First-principles data

* IrVO3 (R3c): PBE+rVV10L (remark: not the ground state; doubtful: the gap is so narrow that the bands may be inverted) conduction-band effective mass 2.16 m_e
* cubic perovskite TiSrO3, -0.75% (001) biaxial strain: AM05 conduction-band effective mass 0.54 m_e; vs experiment: TiSrO3 (Pm-3m): electron mass = 1.3 m_e (density-of-states, degenerate n-type, Schottky barrier tunnelling)
* tetragonal Rb2FBr (No. 127): r2SCAN conduction-band effective mass 0.42 m_e
* monoclinic SiO2 (No. 5), +0.75% (001) biaxial strain: PBE conduction-band effective mass 0.58 m_e; vs experiment: SiO2 (amorphous): electron mass = 0.5 m_e (film, tunnelling effective mass, thermally grown thin oxide, Fowler-Nordheim tunnelling)
* monoclinic PdLaKO3 (No. 12), +0.8% (010) biaxial strain: PBE (remark: doubtful) conduction-band effective mass 0.45 m_e
* rhombohedral Tl3AsS3 (No. 160), +4.5% shear deformation between [0001] and [11-20]: GLLB-SC conduction-band effective mass 0.38 m_e
* monoclinic GeSiN2O (No. 4), +3% (100) biaxial strain: PBEsol conduction-band effective mass 0.46 m_e
* tetragonal ScYN2 (No. 123): r2SCAN (remark: doubtful) conduction-band effective mass 0.22 m_e
* InGa3P4 (R3m), +2.4% biaxial strain in the (11-20) plane: r2SCAN+rVV10 conduction-band effective mass 0.11 m_e
* rhombohedral BiNaS2 (No. 166), -1.6% (0001) biaxial strain: PBEsol conduction-band effective mass 0.23 m_e
* rhombohedral ordered MgS0.5Se0.5 (No. 166), +2.4% (11-20) biaxial strain: PBEsol (remark: doubtful) conduction-band effective mass 0.31 m_e
* monoclinic Al6P5As (No. 8): WC (remark: doubtful) conduction-band effective mass 0.20 m_e
* orthorhombic TaSbO5 (No. 63): PBEsol conduction-band effective mass 0.44 m_e
* monoclinic K6Si2O7 (No. 14), +4.5% biaxial (100) strain at constant perpendicular cell length: PBE conduction-band effective mass 0.48 m_e
* monoclinic Sn4S2SeTe (No. 6), -0.5% (100) biaxial strain: GLLB-SC conduction-band effective mass 0.25 m_e
* tetragonal Ti2SrBaO6 (No. 123), +1.2% uniaxial deformation along [100]: PBEsol conduction-band effective mass 0.56 m_e